First-principles data

| Crystal | Symmetry | System | Method | Remark | Result |
|---|---|---|---|---|---|
| AgAlO2(112) surface | I-42d | - | r2SCAN meta-GGA | - | surface energy γ 1.50 J/m2 |
| LaGe3N5 | P21/c | - | r2SCAN meta-GGA | - | formation energy per atom -0.57 eV atom⁻¹ |
| Li3NbTe4(110) surface | P-43m | - | r2SCAN meta-GGA | perhaps lowered by a distortion | surface energy γ 0.21 J/m2 |
| V2Cr3Si | P4/nmm | - | r2SCAN meta-GGA | - | magnetic moment per atom 0.65 Bohr magnetons per atom |
| V3CS2 | R-3m | - | r2SCAN meta-GGA | - | maximum local magnetic moment 1.93 μB; J_s 0.00 T; unsigned degree of spin polarisation at E_F 0.00 %; energy of the lowest non-ferromagnetic order relative to the ferromagnetic state -301 meV per magnetic atom |
| Fe12V5O26(PO4) | C2 | - | r²SCAN+U | - | largest altermagnetic splitting between spin-up and spin-down bands 0.16 eV; average altermagnetic spin splitting 0.033 eV; altermagnetic (AM) stabilisation energy ΔE = min(E_non-AM) − min(E_AM) 10.7 meV per magnetic atom |
| Zn2CrS4 | Fd-3m | - | r²SCAN+rVV10 | - | mean atomic volume 18.0 Å3/atom |
| CuP3 | R3m | no spin | r²SCAN+rVV10 | - | mean atomic volume 17.4 Å3/atom |
| Pt2GaB2 | C2/m | - | r2SCAN meta-GGA | - | formation energy per atom -0.28 eV atom⁻¹ |
| Sc2Te3 | Immm | nonmagnetic calculation | r²SCAN+rVV10 | - | formation energy per atom -1.41 eV atom⁻¹ |
| δ-Ni2Si(013) surface | - | nonmagnetic calculation | r2SCAN meta-GGA | - | surface energy γ 1.92 J/m2 |
| HfV2Co | Pmn21 | - | r2SCAN meta-GGA | - | formation energy per atom -0.15 eV atom⁻¹ |
| Co4Sn5 | Pnma | - | r2SCAN meta-GGA | - | mean atomic volume 17.8 Å3/atom |
| Si2Se3 | R-3 | - | r²SCAN+rVV10 | - | mass per unit volume 3.71 g cm⁻³; energy above the convex hull of competing phases 10 meV atom⁻¹; cohesive energy of the solid 3.99 eV atom⁻¹ |
| Ca7Ni13(010) surface | Pmna | - | r2SCAN meta-GGA | - | surface energy γ 0.92 J/m2 |
| Li22Cu4O13 | I4/m | - | r2SCAN meta-GGA | - | magnetic moment per atom 0.00 Bohr magnetons per atom |
| TaMnAl(111) surface | Cmcm | - | r2SCAN meta-GGA | - | surface energy γ 2.43 J/m2 |
| Na2V3O7 | C2/m | - | r2SCAN meta-GGA | - | maximum local magnetic moment 0.72 μB; J_s 0.00 T; energy of the lowest non-ferromagnetic order relative to the ferromagnetic state -29 meV per magnetic atom |
| W2Fe6C | Pmmm | transition: Curie | r²SCAN linear response, Monte Carlo | - | linear-response Curie temperature T_C 1387 K |
| CuFeSc2O5 | P-6m2 | - | r²SCANh | - | maximum local magnetic moment 3.78 μB; J_s 0.00 T; energy of the lowest non-ferromagnetic order relative to the ferromagnetic state -255 meV per magnetic atom |
| CuRhTiO4 | P4122 | - | r²SCAN+U | - | magnetic moment per atom 0.00 Bohr magnetons per atom |
| SiI4 | Pa-3 | - | r2SCAN meta-GGA | - | K_0 4 GPa |
| Ga2RuO3(O2)2 | C2/m | - | r²SCAN+rVV10 | - | computed min. direct gap 0.66 eV |
| SrTeF6 | P-1 | - | r2SCAN meta-GGA | - | magnetic moment per atom 0.00 Bohr magnetons per atom |